Computed values

- ZnPb<sub>2</sub>MgSe<sub>4</sub> (space group No. 82): r2SCAN harmonic mean of the directional hole effective masses 0.683 m_0